Simulation summary

α-cristobalite SiO2(101) with 4.9 single silanols per nm², band of the O-H stretch of hydrogen-bonded OH bonded to Si (the higher in wavenumber of 2 such; one mode per cell) at the reacting site after the step O-H* + Mo(NMe2)4 → O-Mo(NMe2)3* + HNMe2, 1.6 nm² cell by rev-vdW-DF2 (remark: such values missed their lab check in r2SCAN+rVV10; the product may have lower forms) -> ω_harm 3359 cm^-1